First-principles data

We ran r²SCAN on In2O3 (Ia-3) with W on 3.12% of the In sites (9.5×10²⁰ cm⁻³) (periodic array of neutral dopants, site beside 6 O, at the undoped r2SCAN lattice, site symmetry 2, no spin-orbit coupling) (remark: not checked against measurements; another form is close in energy, and other methods may prefer it) and found that its mean energy of the lowest majority-spin W d level in the conduction band (above the valence band edge) is 2.66 eV, its bottom of the lowest majority-spin W d level in the conduction band (above the valence band edge) is 2.59 eV, its top of the lowest majority-spin W d level in the conduction band (above the valence band edge) is 2.72 eV, its fractional occupation of the lowest-energy majority-spin W d level in the CB is 100 % and its share on W of the lowest majority-spin W d level in the conduction band is 67 %.
We ran PBE0-D3(BJ)//ωB97X-D3(BJ) on the gas-phase ion-pair formation e⁻ + CBr2 → CBr⁺ + Br⁻ + e⁻ (remark: not checked against measurements) and found that its minimum energy thermochemically required for the reaction at 0 K is 8.40 eV.